compound & symmetry & system & theory & remark & result \\
\hline
amorphous HfO2 with 6.7 F per nm² & - & reaction Hf(HCOO)4* → Hf vacancy + Hf(HCOO)4(g) at a top Hf atom (originally bonded to 5 F and 1 O), 1.19 nm² cell & rev-vdW-DF2//r2SCAN+rVV10 & not checked against measurements; a state may be metastable; one patch of a glass that a learned potential made; the surface is metastable, as it has a lower form & etch product desorption energy 4.49 eV \\
reconstructed hydroxylated hexagonal La2O3(0001) with OH groups after adsorption of 0.8 HCl/nm² & - & removal of one surface atom as H2O(g), 1.20 nm² slab cell & r2SCAN+rVV10 & not checked against measurements; an upper bound & energy cost of removal at the easiest site found, with any ligands abstracted from the surface 1.53 eV \\
gaseous VO(OiPr)⁻ & - & quartet, anion of: isopropoxooxovanadium & ωB97X-D3(BJ) & - & minimum V–O distance between central atom and ligand 1.639 Å; longest V(center)–O(ligand) distance 1.893 Å; angle subtended at V by two O atoms 140 ° \\
TiSi2 & Fddd & free-standing 1.07 nm thick (001) film, with a the shortest axis and c the longest, 5 atomic layers, with 5.1 O atoms/nm² adsorbed in an ordered layer on the top face, 300 K, current along [100] & r2SCAN & not checked against measurements; for the clean film: magnetic here, unlike the bulk, perhaps spuriously; for the clean film: functionals differ widely on its moments & fraction of the adsorbate-free film's ballistic conductance along the same lattice direction 1.03 \\